DFT results

2×1-reconstructed Si(100) slab with both atoms of every dimer singly H-terminated, surface Si atom (bonded to H and 2 Si, and to Cl of the adsorbate; level with the adsorbate-free surface's top heavy atom) beside reacted SnCl4 (split into Cl3Sn (on Si) and Cl (on Si)), surface concentration Γ = 0.85 nm⁻² by r2SCAN on r2SCAN+rVV10 geometries (remark: other products may be lower) → ground-state QTAIM charge of Si 1.14 e, Bader charge on core-ionised Si, counting the hole's positive charge 0.20 e
alpha-quartz silicon(IV) oxide, pair made of a substitutional Hf impurity at the Si site and a substitutional P impurity at the Si site, q = +1 by DFT (r2SCAN) → Bader charge of one Si atom 4.3 Å from the defect center 3.23 e, Bader charge of one Si atom 4.5 Å from the defect center 3.24 e, Bader charge of one O atom 4.7 Å from the defect center -1.61 e
β-Si3N4 (P63/m), interstitial H next to interstitial O, charge +1, atom: Si with 4 N at 1.69 to 1.89 Å, 2.4 Å from the defect by DFT (r2SCAN) → Si Bader charge q (ground state) 3.06 e, Si Bader charge variation ΔQ with respect to the perfect lattice -0.02 e